Computed values

Formula	Space group	Case	Method	Remark	Result
ordered Hf₀.₅Zr₀.₅O₂	#7	La–W defect pair (La_Hf–W_Hf), polar orthorhombic phase, Hf and Zr in alternate (001) planes, charge -1, spin 1, about C1 symmetry, nucleus: Zr with 7 O at 2.03 to 2.26 Å, 3.45 Å from the atom with the most spin	r2SCAN on HSE06 geometries	not checked against measurements	⁹¹Zr quadrupole coupling constant CQ 20.9 MHz
monoclinic ZrO2	P21/c	Ge on Zr's site next to Sr on Zr's site, charge -1, spin 1/2, about C1 symmetry, nucleus: Zr with 7 O at 2.00 to 2.36 Å, 2.15 Å from the atom with the most spin	DFT-HSE06	this charge is never the stable one	⁹¹Zr quadrupole coupling constant CQ -43.6 MHz; EFG asymmetry parameter η 0.77; spin-up minus spin-down electron count in the atom's Voronoi cell -0.017 electrons; net s-electron spin within the atom's projector augmented-wave sphere -0.003 electrons; p-projected spin magnetization within the atom's PAW sphere -0.001 electrons; d-orbital spin population in the atom's PAW sphere -0.013 electrons